DFT results

Task: estimate the PBEsol at r2SCAN's lattice result for Al on La's site next to interstitial H in hexagonal La2O3 (P-3m1) (charge -1, Cs symmetry).
Answer: H–La separation averaged over 3 neighbours of the defect's hydrogen atom (70-site supercell, single-k-point sampling) 2.536 Å and Al–O separation averaged over 4 neighbours of the defect's aluminum atom (70-site supercell, single-k-point sampling) 1.805 Å